hydroxylated monoclinic ZrO2(-111), with 4.5 bridging OH per nm², surface Zr atom (bonded to 6 O, and to O of the adsorbate; 1.6 Å below the adsorbate-free surface's top heavy atom) beside intact adsorbed N2O, coverage 0.75 per nm² | r²SCAN ΔSCF on r²SCAN+rVV10 geometries (remark: its lab check passed, but had no case like this; less sure for a transition metal in a compound) | Zr 3d5/2 relative binding energy (substrate line set to zero): -0.18 eV | Zr 3d5/2 CLS in the initial-state approximation, relative to the substrate peak: -0.30 eV | Zr 3d5/2 core-level shift from the substrate line (final-state part only): 0.12 eV